DFT results

[HSE06 on r2SCAN geometries] InGaZnO4 with an amorphous structure, O atom (neighbours Ga at 1.91 Å (which has 5 O), In at 2.11 Å (5 O), In at 2.15 Å (6 O); 2.41 Å from the defect) at an O vacancy (charge 0; the missing O was bonded to 1 In and 3 Ga; nearest metals Ga at 1.8 Å, Ga at 2.3 Å, Ga at 2.3 Å, In at 2.4 Å and Ga at 3.6 Å) (remark: such values missed their lab check; a learned potential made the glass; it may ionize in a larger cell): ¹⁷O quadrupolar coupling constant C_Q = 6.38 MHz, η (EFG) = 0.09
[PBEsol ΔSCF on r2SCAN+rVV10 geometries] clean RuAl(110) surface, surface Ru atom (bonded to 6 Al and 4 Ru, and to 2 Cl of the adsorbate; 0.2 Å above the adsorbate-free surface's top heavy atom) beside reacted InCl3 (split into ClIn (on Ru) and 2 × Cl (on Al and Ru)), θ = 1.00 nm⁻² (remark: its lab check passed, but had no case like this; its calibration, in a metal, may not carry over; other products may be lower): Ru 3d5/2 BE (vs. EF, one-point calibration to experiment) = 278.89 eV